First-principles data

orthorhombic ZrNiSb [Pnma, No. 62] (r2SCAN structure, axes b < a < c) was studied in HSE06 + Boltzmann transport with a constant mean free path (remark: the same calculation in r2SCAN missed its lab check), where its apparent carrier density 1/(e·abs(⟨R_H⟩)) at 295 K equals 1.65 ×10²² cm⁻³ and its μ_Hall/ℓ (T = 295 K, MFP ℓ in nm) equals 1.69 cm²/(V s).
monoclinic Ni₃Sn₄ [C2/m, No. 12] (r2SCAN structure, axes b < c < a) was studied in r2SCAN+SOC + Boltzmann transport with a constant mean free path (remark: the same calculation in r2SCAN missed its lab check; so anisotropic that a polycrystal's value can lie far from the mean), where its apparent carrier density 1/(e·abs(⟨R_H⟩)) at 295 K equals 1.80 ×10²² cm⁻³ and its μ_Hall/ℓ (T = 295 K, MFP ℓ in nm) equals 2.41 cm²/(V s).
Within HSE06 + Boltzmann transport with a constant mean free path, monoclinic SrPd₂Bi₂ [P2₁/m, No. 11] (r2SCAN structure, axes b < a < c) (remark: the same calculation in r2SCAN missed its lab check; without dispersion, so weakly bound layers or chains may lie too far apart; so anisotropic that a polycrystal's value can lie far from the mean) is found to have an apparent carrier density 1/(e·abs(⟨R_H⟩)) at 295 K of 5.87 ×10²² cm⁻³ and a μ_Hall/ℓ (T = 295 K, MFP ℓ in nm) of 0.539 cm²/(V s).
Within r2SCAN + Boltzmann transport with a constant mean free path, orthorhombic Ca₃Al₂Ge₂ [Immm, No. 71] (r2SCAN structure, axes a < b < c) (remark: this method missed its lab check; so anisotropic that a polycrystal's value can lie far from the mean) is found to have an apparent carrier density 1/(e·abs(⟨R_H⟩)) at 295 K of 2.56 ×10²² cm⁻³ and a μ_Hall/ℓ (T = 295 K, MFP ℓ in nm) of 0.639 cm²/(V s).
Within r2SCAN + Boltzmann transport with a constant mean free path, Cu3Au-type HfRh₃ (r2SCAN structure) (remark: this method missed its lab check) is found to have an apparent carrier density 1/(e·abs(⟨R_H⟩)) at 295 K of 4.56 ×10²² cm⁻³ and a μ_Hall/ℓ (T = 295 K, MFP ℓ in nm) of 1.84 cm²/(V s).
Pt3O4 [Pm-3n] (r2SCAN structure) was studied in LAK + Boltzmann transport with a constant mean free path (remark: the same calculation in r2SCAN missed its lab check), where its apparent carrier density 1/(e·abs(⟨R_H⟩)) at 295 K equals 5.72 ×10²² cm⁻³ and its μ_Hall/ℓ (T = 295 K, MFP ℓ in nm) equals 0.654 cm²/(V s).
HfSiTe [P4/nmm] (r2SCAN structure) was studied in PBEsol + Boltzmann transport with a constant mean free path (remark: the same calculation in r2SCAN missed its lab check; without dispersion, so weakly bound layers or chains may lie too far apart; so anisotropic that a polycrystal's value can lie far from the mean), where its apparent carrier density 1/(e·abs(⟨R_H⟩)) at 295 K equals 0.958 ×10²² cm⁻³ and its μ_Hall/ℓ (T = 295 K, MFP ℓ in nm) equals 2.31 cm²/(V s).
orthorhombic NbPtGe [Pnma, No. 62] (r2SCAN structure, axes b < a < c) was studied in PBEsol + Boltzmann transport with a constant mean free path (remark: the same calculation in r2SCAN missed its lab check), where its apparent carrier density 1/(e·abs(⟨R_H⟩)) at 295 K equals 1.59 ×10²² cm⁻³ and its μ_Hall/ℓ (T = 295 K, MFP ℓ in nm) equals 1.94 cm²/(V s).
Within r2SCAN + Boltzmann transport with a constant mean free path, orthorhombic cobalt diantimonide (r2SCAN structure, axes c < a < b) (remark: this method missed its lab check; so anisotropic that a polycrystal's value can lie far from the mean) is found to have an apparent carrier density 1/(e·abs(⟨R_H⟩)) at 295 K of 0.811 ×10²² cm⁻³ and a μ_Hall/ℓ (T = 295 K, MFP ℓ in nm) of 2.91 cm²/(V s).
hexagonal LaGa₂ [P6/mmm, No. 191] (r2SCAN structure) was studied in HSE06 + Boltzmann transport with a constant mean free path (remark: the same calculation in r2SCAN missed its lab check; the lattice has imaginary phonons at 295 K in one or more functionals), where its apparent carrier density 1/(e·abs(⟨R_H⟩)) at 295 K equals 41.2 ×10²² cm⁻³ and its μ_Hall/ℓ (T = 295 K, MFP ℓ in nm) equals 0.0858 cm²/(V s).
Y5Si3C [P63/mcm] (r2SCAN structure) was studied in r2SCAN+SOC + Boltzmann transport with a constant mean free path (remark: the same calculation in r2SCAN missed its lab check; so anisotropic that a polycrystal's value can lie far from the mean), where its apparent carrier density 1/(e·abs(⟨R_H⟩)) at 295 K equals 1.73 ×10²² cm⁻³ and its μ_Hall/ℓ (T = 295 K, MFP ℓ in nm) equals 1.18 cm²/(V s).
hexagonal HfNiAl [P6̄2m, No. 189] (r2SCAN structure) was studied in r2SCAN+SOC + Boltzmann transport with a constant mean free path (remark: the same calculation in r2SCAN missed its lab check; so anisotropic that a polycrystal's value can lie far from the mean), where its apparent carrier density 1/(e·abs(⟨R_H⟩)) at 295 K equals 0.258 ×10²² cm⁻³.